Calculated properties

compound; space group; theory; result
TlPrP2S7; P21/c; r2SCAN+rVV10; "Tl 6s orbital occupancy per atom 2.0; thallium 6s band centre (filled states only, valence band top at zero) -3.65 eV; Tl 6p orbital occupancy per atom 0.8; Pr 5d orbital occupancy per atom 1.8; P 3p orbital occupancy per atom 2.8; S 3p orbital occupancy per atom 4.5"
Co₈Ir; #139; r²SCAN; "Co 3d orbital occupancy per atom 7.7; band center ε_3d − E_F of occupied Co states -2.95 eV; Ir 5d orbital occupancy per atom 8.1; band center ε_5d − E_F of occupied Ir states -3.67 eV"
BaNiSn; #62; r²SCAN; "Ba 5p orbital occupancy per atom 6.0; band center ε_5p − E_F of occupied Ba states -13.96 eV; Ni 3d orbital occupancy per atom 9.0; band center ε_3d − E_F of occupied Ni states -1.63 eV; Sn 5s orbital occupancy per atom 1.7; band center ε_5s − E_F of occupied Sn states -7.36 eV"
AsNi₂PSr₂; #187; r²SCAN; "P 3p orbital occupancy per atom 4.4; band center ε_3p − E_F of occupied P states -3.01 eV"
La₂MgNi₂; #71; r²SCAN; "La 5d orbital occupancy per atom 2.6; band center ε_5d − E_F of occupied La states -1.90 eV; La 4f orbital occupancy per atom 0.2; band center ε_4f − E_F of occupied La states -1.45 eV; Ni 3d orbital occupancy per atom 8.9; band center ε_3d − E_F of occupied Ni states -1.76 eV"
CrV₄W₄; #139; r²SCAN; "V 3d orbital occupancy per atom 3.9; band center ε_3d − E_F of occupied V states -1.41 eV; W 5d orbital occupancy per atom 5.0; band center ε_5d − E_F of occupied W states -2.47 eV; Cr 3d orbital occupancy per atom 5.2; band center ε_3d − E_F of occupied Cr states -1.99 eV"
Sc2Ni5As3; Cmc21; r²SCAN; "Sc 3d orbital occupancy per atom 2.0; band center ε_3d − E_F of occupied Sc states -2.66 eV; Ni 3d orbital occupancy per atom 8.9; band center ε_3d − E_F of occupied Ni states -2.00 eV; As 4s orbital occupancy per atom 1.6; band center ε_4s − E_F of occupied As states -12.48 eV"
Ag₂In₈Sn; #2; r²SCAN; "Ag 4d orbital occupancy per atom 9.7; band center ε_4d − E_F of occupied Ag states -5.44 eV; In 5s orbital occupancy per atom 1.3; band center ε_5s − E_F of occupied In states -4.92 eV; In 5p orbital occupancy per atom 1.8; band center ε_5p − E_F of occupied In states -3.38 eV"
BiLa₆Sn; #123; r²SCAN; "Sn 5p orbital occupancy per atom 2.9; band center ε_5p − E_F of occupied Sn states -1.81 eV; Bi 6s orbital occupancy per atom 1.6; band center ε_6s − E_F of occupied Bi states -11.02 eV; Bi 6p orbital occupancy per atom 3.5; band center ε_6p − E_F of occupied Bi states -2.73 eV"
CrCuPd₃; #15; r²SCAN; "Cr 3d orbital occupancy per atom 4.8; band center ε_3d − E_F of occupied Cr states -1.85 eV; Pd 4d orbital occupancy per atom 9.4; band center ε_4d − E_F of occupied Pd states -2.88 eV; Cu 3d orbital occupancy per atom 9.8; band center ε_3d − E_F of occupied Cu states -2.31 eV"
Ag₆F₁₂Rh; #148; r²SCAN; "Ag 4d orbital occupancy per atom 9.6; band center ε_4d − E_F of occupied Ag states -1.86 eV; Rh 4d orbital occupancy per atom 6.9; band center ε_4d − E_F of occupied Rh states -2.61 eV; F 2p orbital occupancy per atom 5.6; band center ε_2p − E_F of occupied F states -4.36 eV"
Ge₆Nb₅Ti₅; #38; r²SCAN; "Ti 3d orbital occupancy per atom 3.0; band center ε_3d − E_F of occupied Ti states -1.72 eV; Nb 4d orbital occupancy per atom 4.3; band center ε_4d − E_F of occupied Nb states -2.17 eV; Ge 4s orbital occupancy per atom 1.3; band center ε_4s − E_F of occupied Ge states -9.36 eV"
LiO₈W₂Yb; #13; r²SCAN; "O 2p orbital occupancy per atom 4.8; oxygen 2p band centre (filled states only, valence band top at zero) -2.39 eV"
BaCuSr₃; #221; r²SCAN; "Ba 5p orbital occupancy per atom 6.0; band center ε_5p − E_F of occupied Ba states -14.90 eV; Cu 3d orbital occupancy per atom 9.9; band center ε_3d − E_F of occupied Cu states -3.02 eV"
Br₄Cl₃Nb₃Se; #156; r2SCAN+rVV10; "Nb 4d orbital occupancy per atom 4.0; niobium 4d band centre (filled states only, valence band top at zero) -2.60 eV; Se 4p orbital occupancy per atom 4.2; selenium 4p band centre (filled states only, valence band top at zero) -2.68 eV; Br 4p orbital occupancy per atom 5.3; bromine 4p band centre (filled states only, valence band top at zero) -3.21 eV"
CuSe₄Sn₂Sr; #63; r2SCAN+rVV10; "Cu 3d orbital occupancy per atom 9.8; band center ε_3d − E_F of occupied Cu states -2.08 eV; Sn 5s orbital occupancy per atom 1.8; band center ε_5s − E_F of occupied Sn states -6.02 eV; Sn 5p orbital occupancy per atom 1.8; Se 4p orbital occupancy per atom 4.8"
Sc4PtGaO; Cmcm; r²SCAN; "Ga 4p orbital occupancy per atom 3.0; band center ε_4p − E_F of occupied Ga states -1.46 eV; O 2p orbital occupancy per atom 4.9; band center ε_2p − E_F of occupied O states -6.38 eV"
C₂₀H₂₈Cu₃N₄O₁₆; #2; r2SCAN+rVV10; "N 2p orbital occupancy per atom 3.7; nitrogen 2p band centre (filled states only, valence band top at zero) -5.82 eV; H 1s orbital occupancy per atom 0.5; hydrogen 1s band centre (filled states only, valence band top at zero) -6.65 eV; Cu 3d orbital occupancy per atom 9.3; copper 3d band centre (filled states only, valence band top at zero) -2.24 eV"
C10H8Br2Cl2N2Pt; P-1; r2SCAN+rVV10; "C 2p orbital occupancy per atom 2.7; carbon 2p band centre (filled states only, valence band top at zero) -5.78 eV; Br 4p orbital occupancy per atom 5.0; bromine 4p band centre (filled states only, valence band top at zero) -3.08 eV; Cl 3p orbital occupancy per atom 5.5; chlorine 3p band centre (filled states only, valence band top at zero) -2.35 eV"
fcc Ba; -; r²SCAN; "Ba 5p orbital occupancy per atom 6.0; band center ε_5p − E_F of occupied Ba states -14.81 eV"
C₁₀H₁₀N₁₂NiO₂; #14; r2SCAN+rVV10; "N 2p orbital occupancy per atom 3.3; nitrogen 2p band centre (filled states only, valence band top at zero) -4.38 eV; H 1s orbital occupancy per atom 0.5; hydrogen 1s band centre (filled states only, valence band top at zero) -6.60 eV"
Ba2CuIn7; P-4m2; r²SCAN; "Ba 5p orbital occupancy per atom 6.0; band center ε_5p − E_F of occupied Ba states -14.00 eV; Cu 3d orbital occupancy per atom 9.8; band center ε_3d − E_F of occupied Cu states -2.49 eV; In 5s orbital occupancy per atom 1.1; band center ε_5s − E_F of occupied In states -5.72 eV"
C₂I₁₂NY₇; #2; r2SCAN+rVV10; "I 5p orbital occupancy per atom 5.3; iodine 5p band centre (filled states only, valence band top at zero) -2.70 eV"
CsF₆NaSi; #149; r²SCAN; "Cs 5p orbital occupancy per atom 6.0; cesium 5p band centre (filled states only, valence band top at zero) -3.99 eV; Si 3p orbital occupancy per atom 0.6; silicon 3p band centre (filled states only, valence band top at zero) -3.67 eV; F 2p orbital occupancy per atom 5.7; fluorine 2p band centre (filled states only, valence band top at zero) -1.63 eV"
Br₆Cs₂GePb; #225; r2SCAN+rVV10; "Cs 5p orbital occupancy per atom 6.0; cesium 5p band centre (filled states only, valence band top at zero) -8.70 eV; Pb 6s orbital occupancy per atom 1.9; lead 6s band centre (filled states only, valence band top at zero) -7.83 eV; Pb 6p orbital occupancy per atom 1.5; Ge 4s orbital occupancy per atom 1.9"
cubic B₇Cu₃IO₁₃ boracite; -; r2SCAN+U; "Cu 3d orbital occupancy per atom 9.2; copper 3d band centre (filled states only, valence band top at zero) -4.45 eV; B 2p orbital occupancy per atom 1.1; boron 2p band centre (filled states only, valence band top at zero) -6.91 eV; O 2p orbital occupancy per atom 4.9; oxygen 2p band centre (filled states only, valence band top at zero) -4.77 eV"
C₂₄H₂₄Cl₆Cu₂N₄O₈; #2; r2SCAN+rVV10; "N 2p orbital occupancy per atom 3.1; nitrogen 2p band centre (filled states only, valence band top at zero) -4.44 eV; H 1s orbital occupancy per atom 0.6; hydrogen 1s band centre (filled states only, valence band top at zero) -6.01 eV; Cu 3d orbital occupancy per atom 9.2; copper 3d band centre (filled states only, valence band top at zero) -2.29 eV"
AgGa₄Mg; #10; r²SCAN; "Ag 4d orbital occupancy per atom 9.7; band center ε_4d − E_F of occupied Ag states -5.39 eV; Ga 4s orbital occupancy per atom 1.3; band center ε_4s − E_F of occupied Ga states -5.66 eV; Ga 4p orbital occupancy per atom 2.2; band center ε_4p − E_F of occupied Ga states -3.90 eV"
NiAlSi; Pnma; r²SCAN; "Ni 3d orbital occupancy per atom 8.9; band center ε_3d − E_F of occupied Ni states -2.81 eV; Al 3p orbital occupancy per atom 2.2; band center ε_3p − E_F of occupied Al states -4.23 eV; Si 3p orbital occupancy per atom 2.9; band center ε_3p − E_F of occupied Si states -4.04 eV"
BaGeIn; #194; r²SCAN; "Ba 5p orbital occupancy per atom 6.0; band center ε_5p − E_F of occupied Ba states -13.89 eV; In 5s orbital occupancy per atom 1.3; band center ε_5s − E_F of occupied In states -5.77 eV; In 5p orbital occupancy per atom 2.3; band center ε_5p − E_F of occupied In states -2.79 eV"
Ba₂GaOSr; #123; r2SCAN+rVV10; "Ba 5p orbital occupancy per atom 5.9; band center ε_5p − E_F of occupied Ba states -13.96 eV; Ga 4s orbital occupancy per atom 1.7; band center ε_4s − E_F of occupied Ga states -5.27 eV; Ga 4p orbital occupancy per atom 3.3; band center ε_4p − E_F of occupied Ga states -0.72 eV"
BiCoLa₂Y; #123; r2SCAN+rVV10; "La 5d orbital occupancy per atom 2.4; band center ε_5d − E_F of occupied La states -2.18 eV; La 4f orbital occupancy per atom 0.3; band center ε_4f − E_F of occupied La states -1.60 eV; Y 4d orbital occupancy per atom 1.8; band center ε_4d − E_F of occupied Y states -2.07 eV"